First-principles data

According to r2SCAN meta-GGA, In2BiSbTe4 (P2/m) has an a of 7.821 angstrom, a b-axis length of 4.505 angstrom, a c-axis lattice parameter of 7.902 angstrom, a theoretical density of 6.761 g cm⁻³, a mean nearest-neighbour (NN) spacing of 3.170 angstrom and a β angle of the conventional unit cell of 109.1 degrees.

According to DFT (PBEsol), SnPb2CGe2 (I-4m2) ([001]–[110] shear strain: +3.6%) has a mean density of states in a window of roughly ±0.2 eV centred on EF of 0.293 states/eV per atom, an energy relative to the unstrained structure of 3.250 meV atom⁻¹ and a shear stress σs of 1.115 GPa.

According to SevenNet-l3i5 (machine-learned potential), BaSi2 (P4332) (+0.5% uniaxial deformation along [001]) has a lowest ω_opt(Γ) (< 0 if imaginary) of 51.51 cm-1.

At the DFT (PBEsol) level, CrB-type TaB shows a mean density of states in a window of roughly ±0.2 eV centred on EF of 0.210 states/eV per atom, an average Fermi velocity of 6.672 10⁵ m/s, an isotropic shear modulus μ (Hill approximation) of 227.5 GPa, an E_VRH of 546.0 GPa, a Poisson's ratio (Voigt–Reuss–Hill average) of 0.200 and a longitudinal sound velocity vl (polycrystalline) of 6.510 km s⁻¹.

According to r2SCAN+D3(BJ), Bi3SbSe6 (R3m) (remark: without LO-TO splitting) has a highest phonon wavenumber at q = 0 (without LO–TO splitting) of 197 cm-1.

At the r2SCAN meta-GGA level, GaSiO3 (P-31m) (remark: without LO-TO splitting) shows a highest phonon wavenumber at q = 0 (without LO–TO splitting) of 828 cm-1.

At the DFT (PBEsol) level, Na4Cu2PSb (Amm2) shows a polycrystalline transverse sound velocity of 2.204 km s⁻¹ and a Debye temperature from elastic wave velocities of 262.1 K.

At the HSE06 hybrid DFT level, zircon-type LuVO4 (I41/amd) (+2.4% strain along [001], no Poisson relaxation) shows a calculated bandgap energy of 4.39 eV. Experiment gives unstrained LuVO4 (I41/amd) a band gap of 3.8 eV (single crystal).